* AuBa$_2$Pt$_2$ (Immm): DFT (r2SCAN) 44 component of the elastic stiffness tensor in Voigt notation 18.6 GPa, 55 component of the elastic stiffness tensor in Voigt notation 13.8 GPa, 66 component of the elastic stiffness tensor in Voigt notation 32.6 GPa
* BaCa$_2$Mg$_2$Sn$_2$ (R$\bar{3}$m): DFT (r2SCAN) 11 component of the elastic stiffness tensor in Voigt notation 71.1 GPa, 12 component of the elastic stiffness tensor in Voigt notation 14.9 GPa, 13 component of the elastic stiffness tensor in Voigt notation 17.6 GPa, 33 component of the elastic stiffness tensor in Voigt notation 55.5 GPa, 44 component of the elastic stiffness tensor in Voigt notation 24.5 GPa, 14 component of the elastic stiffness tensor in Voigt notation 6.0 GPa
* IrLa$_6$P$_2$S$_3$ (C2/m), recoil-free γ-ray resonance absorption by iridium-193: r2SCAN+rVV10 Ir IS vs. Ir metal 3.77 mm/s
* SeTa (R$\bar{3}$m): r2SCAN+rVV10 tantalum electric field gradient (V$_{zz}$) -23.6 ×10²¹ V/m², EFG asymmetry (Ta) 0.00, modulus of the tantalum nuclear quadrupole coupling e²Qq/h 1813 MHz, highest Ta NQR frequency 388 MHz, selenium electric field gradient (V$_{zz}$) -4.94 ×10²¹ V/m², EFG asymmetry (Se) 0.00
* C$_{12}$H$_{19}$BiN$_2$O$_4$S (Pc): r2SCAN+rVV10 theoretical minimum direct band gap 4.32 eV, theoretical fundamental gap including spin–orbit effects 3.92 eV
* AuSmSn (P6$_3$mc): DFT (r2SCAN) percentage of solar radiation absorbed by an opaque slab 48 %, visible transmittance T$_{vis}$ at a film thickness of 10 nm 14 %, width of the energy range where the principal components of Re ε differ in sign 0.00 eV, mean imaginary part of the interband dielectric function from 800 to 2500 nm 13
* SrRhPdAs$_2$ (#119): DFT (r2SCAN) C$_{abs}$/V of a small sphere in water (400–700 nm) 25 μm²/μm³, C$_{abs}$/V of a small sphere in water (700–1350 nm) 7.8 μm²/μm³
* C$_2$FeO$_6$ (P$\bar{3}$): r2SCAN+U+rVV10 intraband plasma frequency 1.65 eV, v$_F$,rms 2.37 ×10⁵ m/s, product of electrical resistivity ρ and carrier mean free path λ 42.5 ×10⁻¹⁶ Ω m², minimum unscreened plasma frequency 0.01 eV, max. plasma freq. 2.03 eV, resistivity × MFP along the best axis 28.4 ×10⁻¹⁶ Ω m²
* CeNpO$_6$Tl$_2$ (Fm$\bar{3}$m): r2SCAN+U average Bader volume per Tl atom 25.3 Å^3, average Bader volume per Ce atom 15.5 Å^3, average Bader volume per Np atom 13.7 Å^3, average Bader volume per O atom 13.8 Å^3
* H$_{10}$NiSn$_2$Zr$_6$ (P$\bar{6}$2c): DFT (r2SCAN) ε$_2$ at 3 eV excluding the intraband (Drude) term 14, ε$_2$ at 5 eV excluding the intraband (Drude) term 8.2
* ZrCrAs2 (P-3m1): DFT (r2SCAN) relative change in magnetic moment per unit volumetric strain, (dM/M)/(dV/V) 0.79, inverse volume compressibility 106 GPa
* Rb2Y2NpO6 (C2/m): r2SCAN+U energy above the ground-state hull 30 meV per atom, density 5.43 g/cm3
* Ag$_2$Au$_4$Zn$_3$ (C2/m): DFT (r2SCAN) intraband plasma frequency 7.33 eV, v$_F$,rms 11.9 ×10⁵ m/s, product of electrical resistivity ρ and carrier mean free path λ 11.4 ×10⁻¹⁶ Ω m², minimum unscreened plasma frequency 6.97 eV, max. plasma freq. 7.62 eV, resistivity × MFP along the best axis 10.7 ×10⁻¹⁶ Ω m²
* Al$_2$F$_2$K$_2$O$_3$ (C2/m): DFT (r2SCAN) 2p-projected electron count per F site in the occupied bands 5.7, occupied F 2p band centre relative to the VBM -3.81 eV
* BaBiO$_3$ (C2/m): DFT (r2SCAN) reflectance at a wavelength of 450 nm 12 %, reflectance at a wavelength of 550 nm 14 %, reflectance at a wavelength of 633 nm 25 %, reflectance at a wavelength of 650 nm 24 %
* C$_{32}$H$_{18}$F$_4$ (P$\bar{1}$): r2SCAN+rVV10 2p-projected electron count per C site in the occupied bands 2.7, occupied C 2p band centre relative to the VBM -5.29 eV, 1s-projected electron count per H site in the occupied bands 0.7, occupied H 1s band centre relative to the VBM -6.31 eV, 2p-projected electron count per F site in the occupied bands 5.2, occupied F 2p band centre relative to the VBM -6.33 eV
* O$_3$PSTl$_3$ (P6$_3$): r2SCAN+rVV10 VB1–VB2 splitting 0.07 eV
* Ag$_6$F$_{12}$Ta (R$\bar{3}$): DFT (r2SCAN) total m$_s$ (with SOC) 0.96 μB per formula unit
* Al$_2$CuRh (Cmme): DFT (r2SCAN) C$_{abs}$/V of a small sphere in water (400–700 nm) 10 μm²/μm³, C$_{abs}$/V of a small sphere in water (700–1350 nm) 2.5 μm²/μm³
* CaTi3(BO3)4 (C2): hybrid DFT (HSE06) theoretical band-gap energy 1.57 eV
* Bi$_2$CrTi$_6$ (P$\bar{6}$2m): DFT (r2SCAN) largest magnetic moment from the spin density integrated over an atomic sphere 1.83 μ_B
* GeK$_2$Te$_3$ (P$\bar{1}$): r2SCAN+rVV10 3p-projected electron count per K site in the occupied bands 6.0, occupied K 3p band centre relative to the VBM -13.53 eV, 4s-projected electron count per Ge site in the occupied bands 1.4, occupied Ge 4s band centre relative to the VBM -8.90 eV, 4p-projected electron count per Ge site in the occupied bands 2.5, 5s-projected electron count per Te site in the occupied bands 1.8
* CaCl$_2$IRb (P4/mmm): r2SCAN+rVV10 rubidium electric field gradient (V$_{zz}$) 1.64 ×10²¹ V/m², EFG asymmetry (Rb) 0.00, modulus of the rubidium nuclear quadrupole coupling e²Qq/h 5.28 MHz, highest Rb NQR frequency 2.64 MHz, calcium electric field gradient (V$_{zz}$) 2.65 ×10²¹ V/m², EFG asymmetry (Ca) 0.00
* C$_{12}$H$_{10}$Cl$_3$P (C2/c): r2SCAN+rVV10 VB1–VB2 splitting 0.00 eV